Calculated properties

According to binary-encounter-Bethe (BEB) theory on G0W0 levels//ωB97X-D3(BJ), gaseous Ta(NtBu)(NMe2)3 (name: (tert-butylimido)tris(dimethylamido)tantalum) (remark: not checked against measurements) has a total electron-impact ionization cross section at 50 eV of 44.5 Å², a total electron-impact ionization cross section at 70 eV of 46.7 Å², a total electron-impact ionization cross section at 100 eV of 45.2 Å², a total electron-impact ionization cross section at 200 eV of 35.6 Å², a total electron-impact ionization cross section at 500 eV of 20.7 Å² and a total electron-impact ionization cross section at 1000 eV of 12.5 Å².
At the binary-encounter-Bethe (BEB) theory on G0W0 levels//ωB97X-D3(BJ) level, gaseous Ni(CO)(PMe3) (name: carbonyl(trimethylphosphine)nickel) (remark: not checked against measurements) shows a total electron-impact ionization cross section at 50 eV of 20.8 Å², a total electron-impact ionization cross section at 70 eV of 22.2 Å², a total electron-impact ionization cross section at 100 eV of 22.1 Å², a total electron-impact ionization cross section at 200 eV of 18.5 Å², a total electron-impact ionization cross section at 500 eV of 11.6 Å² and a total electron-impact ionization cross section at 1000 eV of 7.29 Å².